Calculated properties

## Ni$_3$B in Pnma, orthorhombic
r2SCAN meta-GGA results
minimum Ni–B interatomic distance: 2.01 Å

## Ag$_2$BaSiTe$_2$Se$_2$ in C2, monoclinic
r²SCAN+rVV10 results
minimum Si–Se interatomic distance: 2.27 Å
minimum Si–Te interatomic distance: 2.52 Å
minimum Ag–Se interatomic distance: 2.69 Å
minimum Ag–Te interatomic distance: 2.69 Å
minimum Ba–Se interatomic distance: 3.40 Å

## Ir$_2$ZrScLa in I-4m2, tetragonal
r2SCAN meta-GGA results
closest Ir–Ir contact distance: 2.63 Å
minimum Sc–Ir interatomic distance: 2.70 Å
minimum Zr–Ir interatomic distance: 2.70 Å
minimum La–Ir interatomic distance: 3.39 Å

## Ru$_2$Cr$_2$N in R-3m, rhombohedral
r2SCAN meta-GGA results
minimum Cr–N interatomic distance: 1.99 Å
minimum Cr–Ru interatomic distance: 2.59 Å

## Ca3EuBr8 in R-3m
r²SCAN+rVV10 results
minimum Ca–Br interatomic distance: 2.91 Å
minimum Eu–Br interatomic distance: 2.99 Å

## Cs2OsBr6 in Fm-3m
r²SCAN+rVV10 results
minimum Os–Br interatomic distance: 2.50 Å
minimum Cs–Br interatomic distance: 3.74 Å

## ZnAgBa$_3$ in C2/m, monoclinic
r2SCAN meta-GGA results
closest Zn–Zn contact distance: 2.56 Å
closest Ag–Ag contact distance: 3.00 Å
minimum Ba–Zn interatomic distance: 3.27 Å
minimum Ba–Ag interatomic distance: 3.43 Å

## YAgCs$_2$Br$_6$ in Fm-3m, cubic
r²SCAN+rVV10 results
minimum Y–Br interatomic distance: 2.77 Å
minimum Ag–Br interatomic distance: 2.81 Å
minimum Cs–Br interatomic distance: 3.94 Å

## Cu$_2$LiCs$_3$Br$_8$ in P-3m1, trigonal
r²SCAN+rVV10 results
minimum Cu–Br interatomic distance: 2.32 Å
minimum Li–Br interatomic distance: 2.72 Å
minimum Cs–Br interatomic distance: 3.48 Å

## InScY$_6$ in P4/mmm, tetragonal
r2SCAN meta-GGA results
minimum Y–In interatomic distance: 3.48 Å
minimum Y–Sc interatomic distance: 3.48 Å
closest Y–Y contact distance: 3.48 Å

## Mn$_3$Mg$_2$O$_7$ in P-1, triclinic
r²SCAN+U results
minimum Mn–O interatomic distance: 1.83 Å
minimum Mg–O interatomic distance: 1.93 Å

## Bi$_5$TlS$_8$ in Cm, monoclinic
r²SCAN+rVV10 results
minimum Bi–S interatomic distance: 2.71 Å
minimum Tl–S interatomic distance: 3.04 Å

## TbCe$_3$Rb$_4$S$_8$ in R-3m, rhombohedral
r²SCAN+rVV10 results
minimum Tb–S interatomic distance: 2.80 Å
minimum Ce–S interatomic distance: 2.86 Å
minimum Rb–S interatomic distance: 3.32 Å

## C$_7$H$_7$Cl$_2$CuN$_7$ in P-1, triclinic
r²SCAN+rVV10 results
minimum C–H interatomic distance: 1.08 Å
closest N–N contact distance: 1.13 Å
minimum C–N interatomic distance: 1.34 Å
minimum Cu–N interatomic distance: 1.95 Å
minimum Cu–Cl interatomic distance: 2.20 Å

## ordered In$_{3.75}$Ga$_{0.25}$Sn in P4/mmm, tetragonal
r2SCAN meta-GGA results
minimum In–Ga interatomic distance: 3.20 Å
closest In–In contact distance: 3.20 Å
minimum In–Sn interatomic distance: 3.28 Å

## Ag5CuCl8 in I-4
r²SCAN+rVV10 results
minimum Cu–Cl interatomic distance: 2.28 Å
minimum Ag–Cl interatomic distance: 2.58 Å

## Sc2HfIr3Ge3 in Amm2
r2SCAN meta-GGA results
minimum Ir–Ge interatomic distance: 2.53 Å
minimum Sc–Ge interatomic distance: 2.77 Å
minimum Hf–Ge interatomic distance: 2.79 Å

## Sc2MgPd4Sn in R-3m
r2SCAN meta-GGA results
minimum Mg–Pd interatomic distance: 2.77 Å
minimum Sc–Pd interatomic distance: 2.78 Å
minimum Pd–Sn interatomic distance: 2.83 Å

## Eu(TeO3)Br in Pnma
r2SCAN meta-GGA results
minimum Te–O interatomic distance: 1.86 Å
minimum Eu–O interatomic distance: 2.23 Å
minimum Eu–Br interatomic distance: 2.99 Å

## Li4ThU3Se8 in R-3m
r2SCAN meta-GGA results
minimum Li–Se interatomic distance: 2.85 Å
minimum Th–Se interatomic distance: 2.94 Å
minimum U–Se interatomic distance: 2.94 Å

## C$_{13}$H$_{15}$ClN$_2$O$_6$ in P2$_1$, monoclinic
r²SCAN+rVV10 results
minimum H–O interatomic distance: 0.99 Å
minimum H–N interatomic distance: 1.02 Å
minimum C–H interatomic distance: 1.08 Å
minimum C–O interatomic distance: 1.21 Å
minimum O–N interatomic distance: 1.22 Å
closest C–C contact distance: 1.38 Å

## Tc$_3$Np$_2$Si$_4$ in P2$_1$/c, monoclinic
r2SCAN meta-GGA results
minimum Tc–Si interatomic distance: 2.42 Å
minimum Np–Si interatomic distance: 2.93 Å

## PuBaNaCl$_6$ in P-31c, trigonal
r²SCAN+U results
minimum Pu–Cl interatomic distance: 2.74 Å
minimum Na–Cl interatomic distance: 2.79 Å
minimum Ba–Cl interatomic distance: 3.09 Å

## BiSmBa$_2$O$_6$ in R-3, rhombohedral
r2SCAN meta-GGA results
minimum Bi–O interatomic distance: 2.10 Å
minimum Sm–O interatomic distance: 2.29 Å
minimum Ba–O interatomic distance: 2.75 Å